Q: What does r2SCAN meta-GGA give for interstitial Ar (Ar_i) diffusion in Rh (space group Fm-3m) (at the top of the highest barrier on the 3D diffusion pathway, 7 Rh neighboring Ar)?
A: The nearest Ar–Rh separation is 2.14 Å, the d(Ar–nearest ideal Rh site) is 1.61 Å and the argon hopping distance is 1.62 Å.